Formula & Space group & Method & Remark & Net magnetic moment [μB/atom] \\
\hline
W$_{28}$Mo$_3$N$_{48}$ & No. 157 & r²SCAN & the magnetic order is undecided & 0.02 \\
hexagonal CsTa12Ge3C6Cl6 & #189 & r²SCAN & - & 0.00 \\
HfMoN$_3$ & No. 63 & r²SCAN & - & 0.00 \\
Zn3Be12GeSe16 & I-43m & r²SCANh & - & 0.00 \\
Be$_2$SiCN$_4$ & No. 7 & HSE06 & - & 0.00 \\
monoclinic Au2TbLa2As4 & Cm, no. 8 & r²SCAN & 4f moments left out & 0.00 \\
Hf3GeO8 & P-1 & r²SCAN & - & 0.00 \\
tetragonal Ta68CsS8 & P4/mmm, no. 123 & PBEsol & - & 0.00 \\
Hf$_3$ZnC$_2$ & No. 194 & r²SCAN & the magnetic order is undecided & 0.08 \\
CoSbSe & No. 31 & r²SCAN+D3 & - & 0.00 \\
thiospinel Co$_2$MnS$_4$ & - & r²SCAN & - & 0.00 \\
Mg2NiN2 & R-3m & r²SCAN+rVV10 & the magnetic order is undecided & 0.00 \\
Y$_3$Pd$_7$Si$_9$ & No. 5 & r²SCAN & - & 0.00 \\
LiMg7Hg23BS32 & P1 & HSEsol & - & 0.00 \\
CsRb$_3$MgF$_6$ & No. 167 & r²SCAN & - & 0.00 \\
MgRh2IrSnGe & Pnma & r²SCAN & - & 0.00 \\
BaSnTe$_2$ & No. 166 & r²SCAN+rVV10 & - & 0.00 \\
Ba$_2$In$_2$O$_5$ (barium indate) & No. 55 & r²SCAN+U & - & 0.00 \\
HgMoTe$_2$ & No. 194 & r²SCAN+rVV10 & - & 0.00 \\
Bi$_{15}$CuTi$_{15}$MoO$_{56}$ & No. 1 & r²SCAN & - & 0.00 \\
CsLi$_2$BaPt$_2$ & No. 129 & r²SCAN+rVV10 & - & 0.00 \\
CsWO3F & P-6 & r²SCAN & - & 0.00 \\
ZnSc2Se4 & Pnma & r²SCAN & - & 0.00 \\
K$_2$Au$_2$TiTe$_4$ & No. 21 & r²SCAN+rVV10 & - & 0.00 \\